PBEsol on r²SCAN+rVV10 geometries gives a vacuum-separated ZrO2 (001) slab containing 6 cation layers and constructed from the monoclinic structure (space group P21/c) (2×1 cell, bare, doped with 1 Sr for Zr and 1 O vacancy per 54 Å² cell, dopants in the outermost cation layer) (remark: not checked against measurements) a solution energy (taking up rock-salt SrO and giving off monoclinic ZrO2) of -1.040 eV per Sr and a change on doping in the vacuum-level step (face near the dopants minus far face) of -1.69 eV.